Computed values

compound & symmetry & system & functional & mean distance from Be to 3 O neighbours (for the defect's Be) [Å] \\
\hline
alpha-alumina & R$\bar{3}$c, rhombohedral & beryllium substitutional on aluminum, q = -1, point group C3 & RPBE at r²SCAN's lattice & 1.642 \\